{"compound": "In2Ni3Ge", "space_group": "P6/mmm, #191", "system": "under biaxial strain of -2.4% in the (11-20) plane", "method": "PET-MAD-S 1.6 (machine-learned potential)", "strain energy [meV per atom]": 10.90, "direction-averaged in-plane stress σip (positive for tension) [GPa]": -4.522}
{"compound": "KNaIn2I3Br", "space_group": "Pm", "method": "DFT (r2SCAN)", "enthalpy of formation [eV atom⁻¹]": -1.20}
{"compound": "Nb8TiHf", "space_group": "Cmmm, #65", "method": "DFT (PBEsol)", "lowest optical phonon frequency at Γ (imaginary shown as negative) [cm^-1]": 34.72}
{"compound": "AuAg2RbS2", "space_group": "C2/m, #12", "method": "DFT (PBEsol)", "B0 [GPa]": 13}